DFT results

Crystal, Case, Functional, Remark, Result
amorphous ternary oxide containing indium and gallium in a mole ratio of 1 to 2, "Ga atom (bonded to 4 O; 1.79 Å from the defect) at an O vacancy (charge +2; the missing O was bonded to 1 In and 2 Ga; nearest metals Ga at 1.8 Å, In at 2.1 Å, Ga at 2.6 Å, Ga at 3.2 Å and In at 3.3 Å)", HSE06 on r²SCAN geometries, such values missed their lab check; a learned potential made the glass; includes a lasting rearrangement of the glass, ⁷¹Ga C_Q 20.5 MHz
"In-Ga-Zn oxide (amorphous, 1:2:1 metal atomic ratio)", "Ga atom (bonded to 4 O; 3.28 Å from the defect) at an O vacancy holding one H (charge +1; as H on metal; the missing O was bonded to 1 In and 2 Ga; nearest metals Ga at 1.7 Å, In at 2.7 Å, Ga at 2.9 Å, Ga at 3.0 Å and Zn at 3.1 Å)", r2SCAN, such values missed their lab check; a learned potential made the glass, ⁷¹Ga C_Q 17.6 MHz; asymmetry ηQ of the quadrupole coupling tensor 0.59
amorphous ternary oxide containing gallium and zinc in a mole ratio of 2 to 1, "Ga atom (bonded to 5 O; to 4 O without the defect; 3.40 Å from the defect) at an O vacancy (charge +2; the missing O was bonded to 2 Ga and 1 Zn; nearest metals Zn at 2.2 Å, Ga at 2.9 Å, Ga at 3.4 Å, Ga at 3.4 Å and Zn at 3.4 Å)", HSE06 on r²SCAN geometries, "such values missed their lab check; a learned potential made the glass; includes a lasting rearrangement of the glass; the sign means little, as η is near 1", ⁷¹Ga C_Q -8.8 MHz
glassy Ga2O3, "Ga atom (bonded to 4 O; 2.99 Å from the defect) at interstitial H (charge -1; as H on metal; nearest metals Ga at 1.5 Å, Ga at 2.2 Å, Ga at 2.7 Å, Ga at 2.8 Å and Ga at 2.9 Å)", HSE06 on r²SCAN geometries, such values missed their lab check; a learned potential made the glass; usually not the lowest form at this charge, ⁷¹Ga C_Q 6.5 MHz
"In-Ga-Zn oxide (amorphous, 1:4:1 metal atomic ratio)", "Ga atom (with a share of the trapped electrons; neighbours O at 1.88, 1.95 and 1.97 Å; nearest metal In at 2.91 Å; 1.35 Å from the defect) at an O vacancy with one H 2.6 Å away (charge -1; as H on metal; the missing O was bonded to 1 In and 2 Ga; the metals nearest to the vacant site are Ga at 1.4 Å, In at 1.9 Å, Ga at 2.1 Å, Zn at 3.1 Å and Ga at 3.4 Å)", HSE06 on r²SCAN geometries, "such values missed their lab check; a learned potential made the glass; metals trap two of the electrons, and in HSE06 such forms are almost never as stable as charge +1", ⁷¹Ga C_Q -21.5 MHz; asymmetry ηQ of the quadrupole coupling tensor 0.47
amorphous ternary oxide containing gallium and zinc in a mole ratio of 1 to 1, "Ga atom (bonded to 4 O; 2.56 Å from the defect) at an O vacancy holding two H (charge +2; as one H on metal and a hydroxyl; the missing O was bonded to 2 Ga and 1 Zn; nearest metals Ga at 1.9 Å, Ga at 1.9 Å, Ga at 3.5 Å, Zn at 3.8 Å and Ga at 3.8 Å)", r2SCAN, such values missed their lab check; a learned potential made the glass; includes a lasting rearrangement of the glass, ⁷¹Ga C_Q -27.5 MHz; asymmetry ηQ of the quadrupole coupling tensor 0.69
amorphous ternary oxide containing gallium and zinc in a mole ratio of 5 to 1, "Ga atom (bonded to 4 O; 2.88 Å from the defect) at an O vacancy holding one H (charge +1; as H on metal; the missing O was bonded to 2 Ga and 1 Zn; nearest metals Ga at 1.8 Å, Ga at 2.2 Å, Zn at 2.4 Å, Ga at 2.9 Å and Ga at 3.1 Å)", HSE06 on r²SCAN geometries, such values missed their lab check; a learned potential made the glass, ⁷¹Ga C_Q 17.8 MHz
"In-Ga-Zn oxide (amorphous, 1:1:2 metal atomic ratio)", "Ga atom (bonded to 4 O; 3.70 Å from the defect) at an O vacancy (charge +2; the missing O was bonded to 2 Ga and 1 Zn; nearest metals Zn at 2.6 Å, Ga at 2.9 Å, Ga at 3.0 Å, Zn at 3.1 Å and Zn at 3.2 Å)", LAK on r²SCAN geometries, "such values missed their lab check; a learned potential made the glass; includes a lasting rearrangement of the glass; the sign means little, as η is near 1", ⁷¹Ga C_Q -21.5 MHz
"In-Ga-Zn oxide (amorphous, 1:3:2 metal atomic ratio)", "Ga atom (bonded to 4 O; 3.26 Å from the defect) at an O vacancy (charge 0; the missing O was bonded to 1 In and 2 Ga; nearest metals Ga at 1.8 Å, In at 1.8 Å, Ga at 2.8 Å, Ga at 3.3 Å and Zn at 3.3 Å)", r2SCAN, such values missed their lab check; a learned potential made the glass, ⁷¹Ga C_Q 21.6 MHz; asymmetry ηQ of the quadrupole coupling tensor 0.45
amorphous ternary oxide containing indium and gallium in a mole ratio of 1 to 5, "Ga atom (bonded to 5 O; 3.89 Å from the defect) at interstitial H (charge +1; as a hydroxyl; nearest metals Ga at 2.3 Å, In at 2.4 Å, Ga at 2.5 Å, In at 2.7 Å and Ga at 2.8 Å)", r2SCAN, "such values missed their lab check; a learned potential made the glass; the sign means little, as η is near 1", ⁷¹Ga C_Q -9.4 MHz; asymmetry ηQ of the quadrupole coupling tensor 1
amorphous ternary oxide containing indium and gallium in a mole ratio of 1 to 1, "Ga atom (bonded to 4 O at 1.81 to 1.86 Å), no defects, quench #8", LAK on r²SCAN geometries, such values missed their lab check; a learned potential made the glass, ⁷¹Ga C_Q 16.4 MHz
"In-Ga-Zn oxide (amorphous, 3:2:1 metal atomic ratio)", "Ga atom (bonded to 4 O; 2.61 Å from the defect) at an O vacancy (charge 0; the missing O was bonded to 2 In and 1 Ga; nearest metals In at 1.7 Å, In at 1.9 Å, Ga at 2.6 Å, Ga at 3.1 Å and Ga at 3.4 Å)", LAK on r²SCAN geometries, such values missed their lab check; a learned potential made the glass, ⁷¹Ga C_Q 22.7 MHz